Calculated properties

## (101) face of alpha-cristobalite SiO2 carrying 4.9 hydroxyls per square nanometre as single silanols, C atom (in C12H29HfO4; bonded to H, O and 2 C; C-O 1.43 Å, C-C 1.52 Å; one of 3 alike) of reacted Hf(OiPr)4 (turned into C12H29HfO4 (with H from the slab, on O)), adsorbed at a surface density of 0.61 × 10¹⁴ per cm²
r2SCAN ΔSCF on r2SCAN+rVV10 geometries results
remark: not checked against measurements; other products may be lower
core-level C 1s binding-energy shift (relative to C bonded to H, O and 2 C in gaseous Hf(OiPr)4): -0.37 eV
initial-state part of the C 1s shift (relative to C bonded to H, O and 2 C in gaseous Hf(OiPr)4): 0.29 eV
final-state (screening) part of the C 1s shift (relative to C bonded to H, O and 2 C in gaseous Hf(OiPr)4): -0.66 eV

## Al_W in free-standing monolayer 2H-WSe2
rev-vdW-DF2 results
remark: such values missed their lab check
transition level ε(−/2−) measured from the VBM: 1.68 eV
transition level ε(−/2−) measured down from the CBM: -0.08 eV
ε(-1/-2) vs. vacuum: -3.64 eV

## amorphous HfO2 with 6.7 OH per nm², bis(cyclopentadienyl)ruthenium adsorbed, 1.19 nm² cell
r2SCAN+rVV10 results
remark: one patch of a glass that a learned potential made
shortest distance from the molecule's Ru to the surface's H: 2.77 angstrom
q_Bader of the adsorbed molecule: 0.02 e

## PtSi (Pnma, no. 62), (111) surface, outer planes as cut: Pt/Pt/Si/Pt at depths of 0.0/0.3/1.1/1.4 Å, axes: 5.7 × 3.6 × 6.0 Å
rev-vdW-DF2 results
remark: not checked against measurements
vacuum work function: 5.12 eV
measured: PtSi (Pnma): work function = 4.97 eV

## amorphous InGaZnO4 (cooled at 270 K/ps), O atom (bonded to 2 Ga and 1 Zn at 1.85 to 1.95 Å), defect-free, quenched sample 1
r2SCAN with semicore states results
remark: such values missed their lab check; a learned potential made the glass
¹⁷O quadrupole coupling C_Q (eQV_zz/h): 5.80 MHz

## a-InGaZnO (In:Ga:Zn = 2:1:2), Ga atom (bonded to 4 O at 1.82 to 1.92 Å), sample 1, generated by quenching, no defect introduced
r2SCAN with semicore states results
remark: such values missed their lab check; a learned potential made the glass
C_Q (e²qQ/h) of ⁷¹Ga: 18.5 MHz

## Ru(0001) (clean surface), reaction toluidine → C7H8N* + H* (by C-H scission; toluidine = p-toluidine), supercell area of 1.01 nm²
RPBE//r2SCAN+rVV10 results
remark: r2SCAN+rVV10 missed its lab check on barriers
activation barrier from the adsorbed state: 0.92 eV
transition-state energy relative to the separated reactants: 0.15 eV

## lone molybdenum adatom on a pseudomorphic Nb monolayer film on W(110)
RPBE results
remark: not checked against measurements; the added element's arrangement is assumed
surface migration energy by the hopping mechanism, easiest direction: 0.341 eV